Ru2Al3 (I4/mmm), Ca migration by the vacancy mechanism, on Ru's site, paired with a vacancy of Ru / DFT-r2SCAN (remark: not checked against measurements; activation energies built on it missed their lab check) / migration barrier (within the (001) plane): 3.77 eV / upper bound on the migration barrier (in all three dimensions): 9.16 eV / top of the highest hop in which the guest moves (above the lowest guest-vacancy pair): 3.77 eV
Mo3Al (Pm-3n), Be migration by the vacancy mechanism, starting from Be on Mo's site and a vacancy of Mo, whose lowest pair has Be moved to Al's site / DFT-r2SCAN (remark: not checked against measurements; an upper bound; activation energies built on it missed their lab check) / migration barrier (in all three dimensions): 2.77 eV / top of the highest hop in which the guest moves (above the lowest guest-vacancy pair): 2.14 eV